Calculations on ScInSb2Se6 (Pm) with vdW-DF-cx (remark: doubtful: it includes the strain energy of another functional's geometry) yield a ΔE_mix vs. P21/m ScSbSe3 and P21/m InSbSe3 of 5.839 meV atom⁻¹.